Computed values

Hf2Ir2PtZn (space group P-3m1) by r²SCAN => energy of formation -0.86 eV per atom
K-Ba-Bi compound KBaBi4 (space group F-43m) by r²SCAN => energy of formation -0.54 eV per atom
Lu2CdSe4 (space group Fd-3m) by r2SCAN+rVV10 => density 6.80 g/cm³, energy above competing phases -5 meV/atom, cohesive energy 4.75 eV/atom [measured: density = 6.7 g/cm³ (spinel)]
silver lead oxide (Ag5Pb2O6) (space group P-1) by r²SCAN => energy of formation -0.51 eV per atom
cotunnite-type BaF2 by an optimally tuned hybrid (PBE-based, with a spin-orbit correction) => computed excess of the least direct gap over the band gap, by the optimally tuned hybrid 0.00 eV
IrTeBr (space group P-3m1) by r2SCAN+D4 => energy of formation -0.32 eV per atom
ZrNiAl-type SnPtLa by r²SCAN => shear modulus 47 GPa, Young's modulus 122 GPa
cesium cerium copper telluride (CsCeCuTe3) (space group Cmcm) by GGA-PBE => density 5.38 g/cm³, energy above competing phases -59 meV/atom, cohesive energy 3.65 eV/atom
CoSBr (space group F-43m) by r2SCAN+rVV10 => net moment 0.00 μB per atom
Cr2V3I12 (space group C2/m), transition: Curie by r2SCAN+rVV10 fit to orders => Curie-Weiss temperature by the fit to orders 125 K, magnon bandwidth by the fit to orders 48 meV, spin-wave stiffness by the fit to orders 22 meV Å²
MoZnTeO6 (space group P2_12_12) by r2SCAN+rVV10 => net moment 0.00 μB per atom
potassium tungsten fluoride (KWF7) (space group R3m) by GGA-PBE => volume 27.6 Å³ per atom
SnPb2IF5 (space group Cm) by optB86b-vdW => volume 19.7 Å³ per atom
LiFeRuO4 (space group Cm) by r2SCAN+U => net moment 0.29 μB per atom
strontium calcium manganese antimonide (SrCaMnSb2) (space group Cc) by HSE => computed band gap 1.14 eV
Ra3(O2)F4 (space group C2/m), start: r²SCAN by G0W0@r2SCAN => least direct gap by G0W0 from r2SCAN 6.12 eV, excess of the least direct gap over the band gap by G0W0 from r2SCAN 0.46 eV
cesium chloride (CsCl2) (space group I4/mmm) by r2SCAN+rVV10 => density 3.04 g/cm³, energy above competing phases 28 meV/atom, cohesive energy 2.77 eV/atom
Y(CO3)(OH)·H2O (space group Cmc2_1) by r2SCAN+rVV10 => computed band gap 5.72 eV
nickel scandium oxide (NiScO3) (space group R3) by r2SCAN+U => net moment 0.20 μB per atom
Eu2SO4F2 (space group C2/c) by r2SCAN+rVV10 => bulk modulus 80 GPa
half-Heusler RhHfSb by r²SCAN => energy of formation -1.06 eV per atom
Mn3Si2B3O12 (space group Ia-3d) by r2SCAN+U (remark: the magnetic order is undecided) => largest atomic moment 4.04 μB, magnetisation 1.01 T, size of the spin polarisation at Fermi level 100 %
BeSiN2 (space group Cmmm) by r²SCAN => energy of formation -1.34 eV per atom
CaMnGe (space group P4/nmm) by GGA-PBE => energy of formation -0.41 eV per atom